First-principles data

* ThIrSi3 (space group I4mm), (100) surface, 6.4 Å film: PET-OMat-S (machine-learned potential) γ_surf 1.3 J/m2